When fluorite-type silica is calculated with PBEsol, the relative total energy (P3221 phase taken as zero) is 1120 meV atom⁻¹.